Calculated properties

## Mo4S3Te5 (Cm)
r²SCAN+rVV10 results
remark: doubtful: the gap is so narrow that the bands may be inverted
mean electron effective mass: 0.61 m_e

## SnSi3O8 (P3m1)
DFT-r2SCAN results
mean electron effective mass: 0.79 m_e

## Ag2BrI (C2/m), +2.4% shear strain between [010] and [100]
DFT-PBE results
mean electron effective mass: 0.18 m_e

## WMoSe4 (Pmmn)
DFT-PBE results
remark: doubtful: the k-points may have missed a band edge, or a crossing of bands
mean electron effective mass: 0.73 m_e

## InAl5N6 (P3m1), +1.8% shear strain between [0001] and [11-20]
DFT-PBEsol results
mean electron effective mass: 0.36 m_e

## MoSTe (R3m)
TASK results
mean electron effective mass: 0.58 m_e

## Ba2ZrPbO6 (I4/m), +1.6% biaxial strain in the (001) plane, other dimensions held
DFT-PBEsol results
mean electron effective mass: 0.37 m_e

## Al2AsSb (Pmn21)
DFT (LDA) results
mean electron effective mass: 0.35 m_e

## KSbS2 (C2/c), +2.25% shear strain between [001] and [010]
DFT-r2SCAN results
mean electron effective mass: 0.49 m_e

## zirconium(IV) silicate (C2)
PBEsol+U results
mean electron effective mass: 0.67 m_e

## hafnium zirconate (R-3m)
DFT-r2SCAN results
mean electron effective mass: 0.96 m_e

## ZrGe2N4 (R3m), +3% uniaxial strain along [0001], other dimensions held
WC results
mean electron effective mass: 0.11 m_e

## h-BN (P63/mmc), +2% uniaxial strain along [0001]
non-SCC DFTB+LJ (tight binding) results
mean electron effective mass: 0.59 m_e

## realgar (AsS) (P21/c)
r²SCAN+D3(BJ) results
mean electron effective mass: 0.83 m_e

## MgPbZn3S5 (R3m)
rSCAN results
mean electron effective mass: 1.07 m_e

## CaZnBiF (P4/nmm)
optB88-vdW results
mean electron effective mass: 0.16 m_e